First-principles data

We ran HISS on a regular In-O bond near the interface of Al₂O₃ on cation-terminated In₀.₅Ga₀.₅As(001) (0.5 Å into the amorphous Al2O3 from interface 1, the upper cation-terminated (001) face of In0.5Ga0.5As against Al2O3, total charge 0, reaction: among the atoms of In-O + H2, a step that breaks As-In, As-In, Ga-O, In-O and H-H and forms In-O, In-O, Ga-H and O-H) (remark: one path at one site in one model; a more direct path may be much lower; not checked against measurements) and found that its apparent reaction barrier measured from the isolated neutral site and gaseous H₂ is 1.20 eV.

When an O vacancy near the interface of orthorhombic Hf0.5Zr0.5O2(100) on amorphous Al2O3 (1.3 Å into the amorphous Al2O3 from interface 1, total charge 0, reaction: the O vacancy + H2 → 2 H on its cations) is calculated with r2SCAN+rVV10 (remark: one path at one site in one model; the H2 is bound to the site; not checked against measurements), the apparent reaction barrier measured from the isolated neutral site and gaseous H₂ is 1.43 eV and the final-state energy relative to the isolated neutral site and gas-phase H₂ is -0.73 eV.

We ran RPBE on an O vacancy near the amorphous SiO₂/β-Ga₂O₃(2̄01) interface (5.1 Å into the amorphous SiO2 from interface 1, total charge 0, reaction: Si-Si + H2 → Si-H + H-Si) (remark: one path at one site in one model; not checked against measurements) and found that its apparent reaction barrier measured from the isolated neutral site and gaseous H₂ is 2.52 eV and its final-state energy relative to the isolated neutral site and gas-phase H₂ is 0.16 eV.

We ran HISS on an O vacancy near the polar 4H-SiC/SiO₂ interfaces (model 3) (0.7 Å into the amorphous SiO2 from interface 1, the Si face, (0001), of 4H-SiC against SiO2, total charge 0, reaction: among the atoms of Si-Si + H2, a step that breaks H-H and forms Si-H and Si-H) (remark: one path at one site in one model; a more direct path may be much lower; not checked against measurements) and found that its apparent reaction barrier measured from the isolated neutral site and gaseous H₂ is 1.27 eV.